First-principles data

r²SCAN on HSE06 geometries gives hydrogen in an interstitial position paired with substitutional calcium on the aluminum site (H$_{i}$–Ca$_{Al}$) in corundum (Al$_2$O$_3$) (charge -1, spin 1/2, about C1 symmetry, nucleus: H with 2 Al at 1.91 to 1.99 Å and 6 O at 1.98 to 2.15 Å, part of the defect and with the most spin) (remark: this charge is never the stable one) a ¹H Fermi contact coupling of 1428 MHz, an electron–nuclear dipolar coupling A$_{dip}$ of ¹H (A∥ = A$_{iso}$ + 2A_dip) of 7.54 MHz and a Voronoi spin population of the atom of 0.653 electrons.
DD-PBE0 on HSE06 geometries predicts that hydrogen in an interstitial position paired with a lattice vacancy (H$_{i}$–V$_{Ge}$) in alpha-Ge (at the measured lattice, charge -2, spin 1/2, about Cs symmetry, nucleus: H with 1 Ge at 1.55 Å, part of the defect, 2.64 Å from the atom with the most spin) (remark: probably depends on the cell's size; sensitive to the k-mesh) has a ¹H Fermi contact coupling of -1.03 MHz, an electron–nuclear dipolar coupling A$_{dip}$ of ¹H (A∥ = A$_{iso}$ + 2A_dip) of -1.24 MHz and a Voronoi spin population of the atom of 0.021 electrons.
DD-PBE0 on HSE06 geometries predicts that hydrogen in an interstitial position paired with substitutional silicon on the lanthanum site (H$_{i}$–Si$_{La}$) in hexagonal La$_2$O$_3$ (charge +1, spin 1/2, about C1 symmetry, nucleus: H with 1 O at 0.97 Å and 2 La at 2.79 to 2.82 Å, part of the defect, 2.79 Å from the atom with the most spin) (remark: this charge is never the stable one; probably depends on the cell's size) has a ¹H Fermi contact coupling of 0.20 MHz, an electron–nuclear dipolar coupling A$_{dip}$ of ¹H (A∥ = A$_{iso}$ + 2A_dip) of 0.83 MHz and a Voronoi spin population of the atom of 0.002 electrons.
PBEsol on HSE06 geometries gives hydrogen in an interstitial position paired with hydrogen in an interstitial position (H$_{i}$–H$_{i}$) in bixbyite Y$_2$O$_3$ (charge +1, spin 1/2, about C1 symmetry, nucleus: H with 1 O at 0.99 Å and 3 Y at 2.33 to 2.68 Å, part of the defect, 4.67 Å from the atom with the most spin) (remark: this charge is never the stable one) a ¹H Fermi contact coupling of -0.09 MHz, an electron–nuclear dipolar coupling A$_{dip}$ of ¹H (A∥ = A$_{iso}$ + 2A_dip) of 0.68 MHz and a Voronoi spin population of the atom of 0.000 electrons.